1. Nb<sub>2</sub>BSb (P6<sub>3</sub>/mmc, No. 194), in the unit cell of Nb<sub>2</sub>BAs: WC D(E) averaged from about 0.2 eV below to about 0.2 eV above E<sub>F</sub> 0.321 states/eV per atom
2. Fr<sub>4</sub>CuBr<sub>3</sub> (Cmmm, No. 65): HSE06 computed bandgap 2.5 eV
3. Zr<sub>3</sub>VC<sub>2</sub>N<sub>2</sub> (P-6m2, No. 187): LDA D(E) averaged from about 0.2 eV below to about 0.2 eV above E<sub>F</sub> 0.369 states/eV per atom
4. ScGa<sub>2</sub>AlN<sub>4</sub> (P3m1, No. 156), (0001) in-plane biaxial strain of -4.5%: DD-RSH-CAM computed bandgap 4.1 eV
5. TiW<sub>3</sub>N<sub>4</sub> (P-6m2, No. 187): LDA mean atomic volume 10 Å³/atom
6. GaAl<sub>3</sub>P<sub>2</sub>Sb<sub>2</sub> (P-4m2, No. 115), +1% axial strain in the [001] direction: PBEsol (remark: doubtful) static ε<sub>r</sub> 13
7. RhPt<sub>2</sub>Zn (Cmmm, No. 65), (001) in-plane biaxial strain of -1.5%: PBEsol D(E) averaged from about 0.2 eV below to about 0.2 eV above E<sub>F</sub> 0.775 states/eV per atom, Fermi-surface average of v<sub>F</sub> 5.004 10⁵ m/s, half-trace of the in-plane stress tensor (compression negative) -7.008 GPa
8. Zr<sub>3</sub>S<sub>4</sub>Se<sub>2</sub> (P3m1, No. 156): r²SCAN+rVV10 lowest ω<sub>opt</sub>(Γ) (< 0 if imaginary) 22.76 cm⁻¹
9. ScAs<sub>3</sub>Se<sub>6</sub> (R3m, No. 160), in the unit cell of ScSb<sub>3</sub>Se<sub>6</sub>: rVV10 computed bandgap 0.3 eV
10. B20 RuGe (P213): PET-MAD-S 1.6 (machine-learned potential) (remark: without LO-TO splitting) highest phonon wavenumber at q = 0 (without LO–TO splitting) 289 cm⁻¹
11. potassium sodium yttrium iodide K2NaYI6 (R3): PBEsol formation enthalpy -1.6 eV/atom
12. Ta<sub>5</sub>Au (Cmmm, No. 65): EAM (force field) (remark: doubtful: it relaxed to a cell whose proportions differ from the given one's by over 8%) lowest ω<sub>opt</sub>(Γ) (< 0 if imaginary) 55.98 cm⁻¹
13. SrHOBr (P6<sub>3</sub>mc, No. 186): WC directionally averaged hole effective mass (harmonic mean) 1.257 m_0
14. Fe5Al2 (R-3m): LDA total magnetic moment per atom 1.3 μB per atom
15. Cu7Ge (Fm-3m): PBEsol lowest ω<sub>opt</sub>(Γ) (< 0 if imaginary) 100.2 cm⁻¹, electron-phonon coupling strength λ 0.183, electron mean free path (EMFP) at 300 K 20.65 nm
16. LaAg<sub>2</sub>Zn<sub>2</sub> (Fmmm, No. 69): GAM (remark: doubtful: it relaxed to a cell whose proportions differ from the given one's by over 8%) computed bandgap 0.0 eV
17. BiCuSeO (P4/nmm, No. 129): r2SCAN computed minimum direct band gap 0.635 eV
18. cubic calcium metasilicate perovskite: PBEsol lowest ω<sub>opt</sub>(Γ) (< 0 if imaginary) 220.2 cm⁻¹, direction-averaged optical dielectric constant 3.829, long-wavelength index of refraction (isotropic average) 1.957, double refraction (n<sub>e</sub> − n<sub>o</sub>) 0.000; vs expt.: CaSiO3 (wollastonite, P-1): size of the birefringence 0.014 (at 589 nm, gamma minus alpha); CaSiO3 (β, wollastonite, P-1): refractive index 1.61
19. ordered Mg<sub>0.4</sub>Zn<sub>0.6</sub>O (I-4m2, No. 119): r2SCAN mean atomic volume 12 Å³/atom
20. Hf2CrMn3 (R-3m), -0.75% uniaxial strain along [1-100]: r2SCAN (remark: doubtful) lowest ω<sub>opt</sub>(Γ) (< 0 if imaginary) 139.3 cm⁻¹
21. HfPtSe<sub>2</sub>Te<sub>2</sub> (C2/m, No. 12): r²SCAN+rVV10 D(E) averaged from about 0.4 eV below to about 0.4 eV above E<sub>F</sub> 0.187 states/eV per atom
22. CsLiTeBr<sub>6</sub> (P312, No. 149): evGW0@PBEsol computed bandgap 4.5 eV
23. YSc<sub>2</sub>InN<sub>4</sub> (P4/mmm, No. 123): HSE06 computed minimum direct band gap 1.414 eV
24. Zr<sub>4</sub>GaN<sub>3</sub> (Pm-3m, No. 221): r2SCAN D(E) averaged from about 0.2 eV below to about 0.2 eV above E<sub>F</sub> 0.359 states/eV per atom
25. HgIn<sub>4</sub>As<sub>4</sub>S (R3m, No. 160): HSE06 electron effective mass 0.03 m_0
26. Mn<sub>3</sub>SnGe<sub>2</sub> (P6/mmm, No. 191): PBEsol+SOC total magnetic moment per atom 1.0 μB per atom
27. CoNiZnGe (I-4m2, No. 119): HSE12s mean atomic volume 12 Å³/atom
28. SnGeSi<sub>4</sub> (I-4m2, No. 119): WC mean atomic volume 23 Å³/atom
29. ordered GaP<sub>0.4</sub>As<sub>0.6</sub> (I-4m2, No. 119), in the unit cell of In<sub>5</sub>P<sub>2</sub>As<sub>3</sub>: r2SCAN mean nearest-neighbor separation 2.604 Å, Ga-site bond length averaged over the 4 nearest neighbours 2.610 Å
30. CoIr3Sb4Se4 (R3): r²SCAN+rVV10 electron effective mass 0.42 m_0
31. YSc<sub>2</sub>AlN<sub>4</sub> (R-3m, No. 166), (10-10) in-plane biaxial strain of +1.6%: M06-SX computed bandgap 1.5 eV
32. TiSi<sub>2</sub>C<sub>3</sub> (I-4m2, No. 119), +0.75% axial strain in the [001] direction: MACE-MPA-0+D3(BJ) (machine-learned potential) strain energy 0.235 meV per atom, σ<sub>uniaxial</sub> (tensile > 0) 0.918 GPa